Calculated properties

a-In–Ga–Zn–O with cation ratio In:Ga:Zn = 4:1:1, O atom (bonded to 2 In and 1 Ga; 3.47 Å from the defect) at an O vacancy (charge 0; the missing O was bonded to 2 In and 1 Ga; nearest metals In at 1.6 Å, In at 1.8 Å, Ga at 2.8 Å, In at 3.2 Å and In at 3.9 Å) | r2SCAN (remark: such values missed their lab check; a learned potential made the glass; includes a lasting rearrangement of the glass) | quadrupole coupling C_Q of ¹⁷O: 4.85 MHz | field-gradient asymmetry η: 0.35
CdTe (cadmium telluride) (F4̄3m), (110) antiphase boundary, after sliding sideways from the ideal structure, under 2% compressive biaxial strain in the plane | HSE06 on r2SCAN geometries (remark: not checked against measurements) | fault energy: 1051 mJ/m²
gaseous IrCl(NH2)⁺, triplet, cation of: amidochloroiridium | ωB97X-D3(BJ) | Hirshfeld charge on the Ir atom: 0.63 e | Hirshfeld charge on the Cl atom: 0.11 e | Hirshfeld charge on the amido ligand: 0.27 e | Hirshfeld spin population on the Ir atom: 1.52 | Hirshfeld spin population on the Cl atom: 0.28 | Hirshfeld spin population on the amido ligand: 0.20
CF₄ on unpassivated Cu₂O(111), coverage 0.81 per nm², intact | RPBE-D3//r2SCAN+rVV10 (remark: not checked against measurements; the surface is metastable, as it has a lower form) | adsorption energy (negative if bound): -0.16 eV